Simulation summary

## theta-aluminum oxide in No. 12, defect pair of Mg substituting for Al and F substituting for O, charge -1, spin 1/2, on the O site with 3 Al at a mean 1.83 Å and the Al site with 6 O at a mean 1.93 Å, about C1 symmetry, nucleus: F with 2 Al at 1.85 to 1.89 Å and 1 Mg at 2.14 Å, part of the defect, 1.89 Å from the atom with the most spin
DD-PBE0 on HSE06 geometries results
remark: this charge is never the stable one
isotropic ¹⁹F hyperfine coupling constant: 1113 MHz
anisotropic hf coupling A_aniso of ¹⁹F (A∥ = A_iso + 2A_aniso): 56.6 MHz
local spin population from Voronoi analysis: 0.085 electrons

## gas-phase dissociation Sn(tBu)(NMe2)⁺ → Sn(tBu) + NMe2⁺ (rearranged)
ωB97M-V//ωB97X-D3(BJ) results
remark: not checked against measurements
D(0 K): 1.38 eV

## isolated slab with 6 metal-atom layers built from bulk ferroelectric Pca21 HfO2 in the (111) orientation, polar axis c, with 1 × (OH⁻ added on the positive face and H⁺ added on the negative face), doped with 2 Y for Hf and 1 O vacancy per 45 Å² cell, dopants in the outermost cation layer at the polarization's negative face
one-shot HSE06 on r2SCAN+rVV10 orbitals and geometries results
remark: not checked against measurements; includes a lasting rearrangement of the host; sensitive to the arrangement of H; the k-mesh can miss a band edge
ionization potential of the positively poled surface: 7.28 eV
IP on the negative side of the polarization: 5.73 eV
electron affinity (positive polarization face): 2.57 eV
depth of the conduction band minimum below the vacuum level of the negative polar face: 1.02 eV
calculated band-gap energy (counting any surface states): 4.71 eV

## β-Si3N4(0001) covered with NH2 (6.0 nm⁻²) and NH (6.0 nm⁻²), band of the bend of NH bonded to two Si (the 2nd highest in wavenumber of 3 such; 2 modes per cell) at the reacting site after the step N-H* + Si(nPr)Cl3 → N-Si(nPr)Cl2* + HCl, 1.5 nm² cell
r2SCAN+rVV10 results
remark: not checked against measurements; the product may have lower forms
surface-normal component of the infrared intensity per cell: 10 km/mol

## the gas-phase addition OsO4 + HI → OsO3(OH)I
ωB97M-V//ωB97X-D3(BJ) results
remark: not checked against measurements
activation enthalpy at 298 K relative to the separated reactants on the singlet surface: 91.8 kJ mol⁻¹

## thermal ALD of Ti5Si3 on Si/Ti-terminated Ti5Si3(0001) from Ti(CH3)2Cp2, then SiH2I2, doses: 10 Pa for 2 s then 100 Pa for 10 s, with 5 s purges
a mean-field microkinetic model on RPBE//rev-vdW-DF2 (worse than guessing on published processes) results
remark: this model missed its lab check; the model has no sink for the precursor's carbon, so any that stays limits growth; etching; that may be false, as this functional puts deposition too far uphill; the amount may depend on the film's assumed reach; etching may be this functional's error
net areal density of Si atoms added per cycle at 300 °C: -4.9 atoms/nm²
net areal density of Ti atoms added per cycle at 300 °C: -8.1 atoms/nm²

## CoCl2(10-14), reaction Co* + 2 Cl* + H2O(g) → Co vacancy + CoCl(OH)(g) + HCl(g) at a top Co atom (originally bonded to 5 Cl), 1.49 nm² cell
ωB97M-V//r2SCAN+rVV10 results
remark: r2SCAN+rVV10 missed its lab check on which materials etch
net reaction energy per atom removed: 3.94 eV

## 4H-silicon carbide, defect pair of the Si vacancy and As substituting for Si, on the hexagonal site of Si and the quasi-cubic site of Si, net spin 2 μB at charge +1 and 3 μB at charge 0, in a metastable form at charge +1
r²SCAN results
remark: the same atoms are lower as another defect; may be a broken-symmetry spin state; the spin is unsure; such energies were too low in their lab check
classical (Franck-Condon) emission energy for radiative electron capture at charge +1: 2.00 eV
vertical excitation energy from the defect level to the CBM, initial charge state 0: 2.47 eV
vertical emission energy for radiative hole capture at charge state 0: 0.14 eV
Franck-Condon photoionization energy for hole release from charge +1: 0.61 eV

## gaseous LaI3, name: lanthanum triiodide
G0W0@ωB97X-D3(BJ)//ωB97X-D3(BJ) results
remark: not checked against measurements
electron binding energy of occupied level 1, numbered downward from the highest with degenerate levels taken together: 9.8 eV
electron binding energy of occupied level 2, numbered downward from the highest with degenerate levels taken together: 9.9 eV
electron binding energy of occupied level 3, numbered downward from the highest with degenerate levels taken together: 10.1 eV
electron binding energy of occupied level 4, numbered downward from the highest with degenerate levels taken together: 10.6 eV
electron binding energy of occupied level 5, numbered downward from the highest with degenerate levels taken together: 10.9 eV
electron binding energy of occupied level 6, numbered downward from the highest with degenerate levels taken together: 20.2 eV

## near-interface Ge dangling bond backed by three Ge, SiO2 on Ge(001), 1.1 Å into the Ge from interface 2, total charge 0, reaction: Ge• + HF → Ge-F + H
HSE06 + transition-state theory with a kT/h prefactor results
remark: one path at one site in one model; a route with other bond changes is lower; not checked against measurements
log10(kf/s⁻¹) with zero-point energy correction at 125 °C: -13.5
log10(kf/s⁻¹) with zero-point energy correction at 400 °C: -2.5
log10 of the reverse-reaction rate per second with zero-point vibrational energy correction, 125 °C: 6.9
log10 of the reverse-reaction rate per second with zero-point vibrational energy correction, 400 °C: 9.6

## SiO2/Si0.75Ge0.25(110) strained to Si, O atom (bonded to 2 Si at 1.62 Å with an angle of 141°; 2.0 Å from the defect's centre; 1.8 Å into the amorphous SiO2 from the interface) at a Si dangling bond (backed by two O and one Si) with added F (charge 0; 1.7 Å into the amorphous SiO2 from the interface) in a stack
r2SCAN ΔSCF on HSE06 geometries results
remark: atoms' shifts narrowly missed their lab check; one small model of the interface
defect-induced shift in the O 1s binding energy of the same atom: 0.20 eV

## α-cristobalite SiO2(101) surface with 4.9 single silanol groups per nm², adsorbed product of the step O-H* + Mo(NMe2)4 → O-Mo(NMe2)3* + HNMe2, coverage 0.61 per nm²
r2SCAN on r2SCAN+rVV10 geometries results
remark: the product may have lower forms
change in the vacuum energy level from the adsorbate-free to the adsorbate-covered surface: -0.71 eV

## a-In-Zn-O (cation ratio In:Zn = 1:1), hydroxyl's O at an O vacancy holding two H (charge +2)
LAK on r2SCAN geometries results
remark: such values missed their lab check; a learned potential made the glass; some sites aren't minima in HSE06; some sites include a lasting rearrangement of the glass
mean abs(C_Q) of ¹⁷O over 7 sites: 4.78 MHz
¹⁷O NMR quadrupolar coupling magnitude abs(C_Q), lowest of 7 sites: 3.97 MHz
¹⁷O C_Q magnitude (max of 7 sites): 5.95 MHz
1σ scatter of absolute ¹⁷O C_Q values over 7 sites: 0.84 MHz

## step N2H4* → NH2NH* + H* on DMBD-precovered Ru(10-15) (1.2 DMBD/nm²), 1.69 nm² cell, dmbd: 2,3-dimethylbutadiene
harmonic transition-state theory on rev-vdW-DF2 results
remark: this method missed its lab check on clean surfaces' barriers
log10 of the forward rate constant in s⁻¹ at 200 °C: 8.7
log10 of the forward rate constant in s⁻¹ at 300 °C: 9.5
log10 of the forward rate constant in s⁻¹ at 400 °C: 10.1
log10 kb (s⁻¹ per site, unit coverages) at 300 °C: 4.0

## V_O + SH complex near the a-SiO2/a-InGaZnO4 interface, 0.8 Å into the amorphous InGaZnO4 from interface 1
HISS results
remark: one site in one model; a lower structure may be missing; the passivant doesn't stay bonded at the defect; includes a wider rearrangement of the stack; an unsure charge correction; not checked against measurements
energy gain upon attaching a gas-phase SH radical (EF − E_VBM = 0 in amorphous InGaZnO4): 11.20 eV
Eb(SH) (free-radical reference, EF at mid-gap of a-InGaZnO4, positive if bound): 4.21 eV

## amorphous In-Ga oxide (In:Ga = 2:1), O atom (bonded to 1 In and 2 Ga; 1.53 Å from the defect) at an O vacancy with one H 4.4 Å away (charge +1; as H on metal; the missing O was bonded to 1 In and 2 Ga; the metals nearest to the vacant site are Ga at 2.1 Å, Ga at 2.5 Å, In at 2.7 Å, In at 3.1 Å and Ga at 3.2 Å)
r²SCAN results
remark: such values missed their lab check; a learned potential made the glass; the sign means little, as η is near 1
¹⁷O quadrupolar coupling constant C_Q: -5.00 MHz
EFG tensor asymmetry: 0.94

## a-In-Ga-O (cation ratio In:Ga = 3:1), O atom (bonded to 1 In and 2 Ga; 3.26 Å from the defect) at interstitial H (charge -1; as a hydroxyl; nearest metals In at 2.5 Å, In at 2.5 Å, In at 2.6 Å, In at 2.8 Å and In at 3.2 Å)
r²SCAN results
remark: not checked against measurements; a learned potential made the glass; metals trap two of the electrons, and in HSE06 such forms are almost never as stable as charge +1; includes a lasting rearrangement of the glass; without the cell's charged background, about 0.2 eV higher per unit of positive charge; with the core hole its sign may differ
initial-state O 1s core-level shift (CLS) from the mean O binding energy in the defect-free film: -0.20 eV
initial-state ΔBE(O 1s) vs. the same atom without the defect: 0.17 eV

## amorphous In-Ga-Zn oxide (In:Ga:Zn = 1:3:6), O atom (bonded to 2 Ga and 1 Zn; 1.64 Å from the defect) at interstitial H (charge +1; as a hydroxyl; nearest metals Zn at 2.3 Å, Zn at 2.4 Å, Ga at 2.5 Å, Zn at 2.6 Å and Ga at 2.7 Å)
r²SCAN results
remark: not checked against measurements; a learned potential made the glass; without the cell's charged background, about 0.2 eV higher per unit of positive charge; with the core hole its sign may differ
initial-state O 1s core-level shift (CLS) from the mean O binding energy in the defect-free film: 0.38 eV
initial-state ΔBE(O 1s) vs. the same atom without the defect: 0.31 eV

## Al2O3/In0.5Ga0.5As(110) interface with a nearby arsenic vacancy, 9.1 Å into the In0.5Ga0.5As from interface 2, the lower (110) face of In0.5Ga0.5As against Al2O3, at a site bonded to 2 Ga + 2 In
HISS results
remark: one site in one model; the same calculation in HSE06 missed its lab check
U_eff = E(q+1) + E(q−1) − 2E(q) at q = +2: -0.58 eV
U_eff = E(q+1) + E(q−1) − 2E(q) at q = +1: 1.39 eV
U_eff = E(q+1) + E(q−1) − 2E(q) at q = 0: -0.09 eV
U_eff = E(q+1) + E(q−1) − 2E(q) at q = -1: 0.42 eV

## gaseous IrCl2Br2, name: dibromodichloroiridium
binary-encounter-Bethe (BEB) theory on G0W0 levels//ωB97X-D3(BJ) results
remark: not checked against measurements; a ground state's spin is unsure
electron-impact ionization rate constant (Maxwellian EEDF, Te = 2 eV): 6.2e-16 m³/s
electron-impact ionization rate constant (Maxwellian EEDF, Te = 3 eV): 5.1e-15 m³/s
electron-impact ionization rate constant (Maxwellian EEDF, Te = 5 eV): 3.3e-14 m³/s
electron-impact ionization rate constant (Maxwellian EEDF, Te = 10 eV): 1.6e-13 m³/s

## monoclinic hafnia, defect pair of Li in an interstitial position and Sr substituting for Hf, charge 0, spin 1/2, about C1 symmetry, nucleus: Sr with 7 O at 2.27 to 2.52 Å, part of the defect, 4.43 Å from the atom with the most spin
PBEsol on HSE06 geometries results
remark: this charge is never the stable one; the isotropic part lacks core polarization
⁸⁷Sr Fermi contact constant a: -8.22 MHz
⁸⁷Sr anisotropic hyperfine coupling b (A∥ = a + 2b): -3.28 MHz

## aqueous conversion of [In(CH2N5)2(OH)(H2O)3] (distorted octahedral, singlet, ligand bound by 2 ring N) to [In(CH2N5)(CH3N5)(OH)2(H2O)2] (octahedral, singlet, ligand bound by 2 ring N, protonated at ring N), balanced by liquid water; ligand, in any protonation state: 5-aminotetrazolate
ωB97M-V/SMD//B3LYP-D4 with no outer waters results
remark: not checked against measurements
standard free energy change ΔG° at 25 °C: -1.2 kJ mol⁻¹

## cyclo[C(CH)CHCHCHCH](ads) on Ir(100)
RPBE//rev-vdW-DF2 results
remark: the same calculation in rev-vdW-DF2 missed its lab check
E_form using CH4 gas and H2 gas as references: 6.55 eV

## polar orthorhombic (Pca21) ZrO2 with C on 3.12% of the anion sites and compensating vacancies on 3.12% of the O sites, stress-free, Zr32C2O60 cell, single domain, axis 1 the long one and 3 along the polarization as counted from fluorite
r²SCAN results
remark: not checked against measurements
piezoelectric stress constant e33: -0.69 C/m2
piezoelectric stress constant e31: -1.00 C/m2
piezoelectric stress constant e32: -1.27 C/m2
piezoelectric stress constant e15: -0.08 C/m2
piezoelectric stress constant e24: 0.90 C/m2

## magnesium oxide, Zn in an interstitial position, neutral
r2SCAN + T-matrix and Boltzmann transport results
remark: this method missed its lab check
defect density required to reduce the lattice thermal conductivity by 10% at 300 K: 9e+18 per cm³
defect density required to reduce the lattice thermal conductivity by 50% at 300 K: 1.3e+20 per cm³

## amorphous In-Ga-Zn oxide (In:Ga:Zn = 10:1:1), O vacancy holding one H (charge 0; as H on metal; the missing O was bonded to 2 In and 1 Ga; nearest metals In at 2.1 Å, Ga at 2.2 Å, In at 2.4 Å, Zn at 3.8 Å and In at 3.9 Å)
r²SCAN results
remark: not checked against measurements; a learned potential made the glass; it may ionize in a larger cell; this form is never the stable one in HSE06
standard deviation of the full EPR spectrum due to In, Ga and H hyperfine splittings: 519.5 mT
standard deviation of the full EPR spectrum due to In, Ga and H hyperfine splittings excluding the largest-contributing nucleus: 26.3 mT
spin-density participation ratio normalised to a cell of about 180 atoms: 0.035

## ordered Ga0.125Al0.875N in No. 8, Gd substituting for Al, an ordered alloy, on the 2a site with 4 N neighbours at a mean 1.90 Å
r²SCAN results
shortest Gd–N bond length, q = +1: 2.17 Å
Δr(Gd) from the lattice site, q = +1: 0.17 Å
shortest Gd–N bond length, q = 0: 2.19 Å
Δr(Gd) from the lattice site, q = 0: 0.05 Å

## amorphous phase of InGaZnO4 (3 K/ps quench), mean spectrum of 8 random O atoms, defect-free, quenched sample 8, 1 eV broadening, energy scale calibrated to ZnO's measured peak
r2SCAN with a full core hole results
remark: such values missed their lab check; a learned potential made the glass
oxygen K-edge XAS onset (0.25 Mb cross-section threshold): 532.02 eV
intensity-weighted mean energy of the O K-edge absorption (528–548 eV): 538.56 eV
energy position E_max of the only O K-edge XAS maximum: 534.3 eV

## wurtzite AlN in P63mc, Zr on Al's site next to interstitial H, charge +1, spin 1/2, about Cs symmetry, nucleus: H with 2 Al at 2.01 Å, 4 N at 2.04 to 2.29 Å and 1 Zr at 2.09 Å, part of the defect and with the most spin
HSE results
remark: this charge is never the stable one
smallest-magnitude principal value of the ¹H hyperfine tensor: 1025 MHz
median-magnitude eigenvalue of A(¹H): 1025 MHz
largest-magnitude principal value of the ¹H hyperfine tensor: 1037 MHz

## sphalerite (zinc sulphide), S on the Zn site, charge 0, atom: S with 3 Zn at 2.25 Å, 3.2 Å from the defect
PBEsol ΔSCF on r2SCAN geometries results
remark: such values missed their lab check, which had only other elements
S 2p core-level shift relative to the perfect crystal: -0.92 eV

## zinc selenide in No. 216, N_Se at the Se core of the 30° Shockley partial dislocation, Burgers vector 1/6⟨112⟩, line along ⟨110⟩, glide plane (111), lowest core structure found, one defect per 16.0 Å of line
HSE06 on r2SCAN geometries results
remark: the same calculation in r2SCAN missed its lab check in Si; includes the potential of a charged line, which depends on the cell
defect–dislocation interaction energy, attraction counted as positive, Fermi energy 1.03 eV above the valence band edge: 0.58 eV
defect–dislocation interaction energy, attraction counted as positive, Fermi energy 2.31 eV above the valence band edge: -0.22 eV

## a-In-Ga-O (cation ratio In:Ga = 1:2), Ga atom (bonded to 5 O; 2.62 Å from the defect) at an O vacancy (charge +2; the missing O was bonded to 1 In and 2 Ga; nearest metals Ga at 2.1 Å, In at 2.1 Å, Ga at 2.2 Å, Ga at 2.6 Å and Ga at 3.4 Å)
r²SCAN results
remark: such values missed their lab check; a learned potential made the glass; the sign means little, as η is near 1
gallium-71 quadrupolar coupling C_Q: -5.9 MHz
EFG tensor asymmetry: 0.97